DFT results

rhombohedral CrRhS3 (R-3, no. 148) by r2SCAN+rVV10 -> average volume per atom 16.5 Å3/atom
orthorhombic Ca3MoO5 (Pnma, no. 62) by r²SCAN -> average volume per atom 13.6 Å3/atom